Calculated properties

HSE06 on r2SCAN geometries predicts that an O atom (neighbours Ga at 1.86 Å (which has 3 O), Ga at 1.87 Å (4 O), Zn at 1.95 Å (5 O); 3.17 Å from the defect) at an O vacancy (charge +1; the missing O was bonded to 1 In, 1 Ga and 1 Zn; nearest metals Ga at 2.1 Å, In at 2.1 Å, Zn at 2.5 Å, Zn at 3.2 Å and Ga at 3.4 Å) in amorphous In-Ga-Zn oxide (In:Ga:Zn = 1:3:6) (remark: a learned potential made the glass; this form is never the stable one in HSE06) has a net s spin on the atom (in its PAW sphere) of 0.006 electrons and a net p spin on the atom (in its PAW sphere) of 0.030 electrons. HSE06 on r2SCAN geometries gives a Ga atom (neighbours O at 1.84, 1.84, 1.86 and 1.88 Å; nearest metal Zn at 2.75 Å; 4.42 Å from the defect) at an O vacancy (charge +1; the missing O was bonded to 4 Zn; nearest metals Zn at 1.7 Å, Zn at 2.1 Å, Zn at 2.1 Å, Zn at 2.6 Å and Zn at 3.2 Å) in amorphous Ga-Zn-O with Ga:Zn = 1:2 (remark: a learned potential made the glass; this form is never the stable one in HSE06) a net s spin on the atom (in its PAW sphere) of 0.006 electrons, a net p spin on the atom (in its PAW sphere) of 0.006 electrons and a net d spin on the atom (in its PAW sphere) of 0.001 electrons. HSE06 on r2SCAN geometries predicts that a Ga atom (neighbours O at 1.88, 1.92 and 1.93 Å; nearest metal Ga at 3.06 Å; 1.87 Å from the defect) with the most spin in its sphere at an O vacancy (charge +1; the missing O was bonded to 3 Ga; nearest metals Ga at 1.9 Å, Ga at 2.4 Å, Ga at 3.0 Å, Ga at 3.2 Å and Ga at 3.7 Å) in Ga2O3 in the amorphous state (remark: a learned potential made the glass; this form is never the stable one in HSE06) has a net s spin on the atom (in its PAW sphere) of 0.205 electrons, a net p spin on the atom (in its PAW sphere) of 0.130 electrons and a net d spin on the atom (in its PAW sphere) of 0.002 electrons. HSE06 on r2SCAN geometries predicts that an In atom (neighbours O at 2.04, 2.11, 2.13, 2.27 and 2.35 Å; nearest metal Zn at 2.83 Å; 4.79 Å from the defect) at an O vacancy (charge +1; the missing O was bonded to 2 Ga and 2 Zn; nearest metals Ga at 1.7 Å, Zn at 2.1 Å, Zn at 2.3 Å, Ga at 2.6 Å and Zn at 3.5 Å) in low-density a-InGaZnO4 model with ρ = 5.24 g·cm⁻³ (remark: a learned potential made the glass; the structure isn't a minimum in HSE06; this form is never the stable one in HSE06) has a net s spin on the atom (in its PAW sphere) of 0.003 electrons, a net p spin on the atom (in its PAW sphere) of 0.001 electrons and a net d spin on the atom (in its PAW sphere) of 0.000 electrons.